ordered Mg₀.₂₅Hg₀.₂₅Zn₀.₅O (P3m1, trigonal) by r²SCAN0 -> calculated E_g^dir 1.827 eV
AgSe₃ (Im-3m, cubic) by SCAN -> calculated band gap 0.00 eV
Pb₄GeSeTe₄ (R3m, rhombohedral), +1.6% biaxial strain parallel to (0001) by GGA-PBEsol -> calculated band gap 0.37 eV
ordered Cd₀.₅Hg₀.₅ZrS₃ (R32, rhombohedral), +0.8% biaxial strain parallel to (0001) by GGA-PBEsol -> strain along the (0001) plane normal -1.076 %